ZnAlNO [Pmc21], As on the O site, substitution level 1/8
functional: r2SCAN meta-GGA
a-axis lattice constant: 3.156 Å
unit cell dimension b: 5.635 Å
unit-cell parameter c: 5.213 Å
mean distance between the dopant and its 2 nearest neighbours: 2.313 Å
change in average atomic volume: 5.079 %